When Si dangling bond back-bonded to two Si and one O near the Al2O3/Si(001) interface (0.6 Å into the Si from interface 2, the lower (001) face of Si against Al2O3, total charge 0, reaction: Si-F + H2O → Si-OH + HF) is calculated with HISS (remark: one path at one site in one model; an end point may not be fully relaxed; the path dips below its end; not checked against measurements), the final-state energy relative to the isolated neutral passivated site and gas-phase H2O is 0.61 eV.